Calculated properties

Crystal; Space group; System; Functional; Result
Hf1 Pd1 Ta1 Ti1; P4mm; (110) surface plane, 9.1 Å thin film; r2SCAN; "mean nearest-neighbor separation 2.699 Å; film thickness t from the outermost nuclear positions 7.043 Å; minimum atomic pair distance r_min 2.639 Å"
Ba1 Ca1 Sb1; P4/nmm; (101) surface plane, 12.9 Å thin film; PBEsol; surface energy per unit area 0.56 J/m^2
permingeatite (Cu3SbSe4); -; Na-for-Cu substitution (site 2 of 2), on 1 of 12 sublattice sites; r2SCAN; average DOS within approximately ±0.4 eV of the Fermi level 0.329 states/eV per atom
Se1 V1; Cmcm; Fe-for-vanadium substitution, on 1 of 16 sublattice sites; r2SCAN; "total magnetic moment per cell 1 μB; largest on-site spin moment 3.331 μB"